First-principles data

Formula  Method  Remark  Point-defect segregation energy from bulk Al3Sc (negative if exothermic) [eV]
diffusion of the interstitial B along the Σ11 (113)[1-10] symmetric tilt grain boundary in L12 Al3Sc  r2SCAN  not checked against measurements  -1.52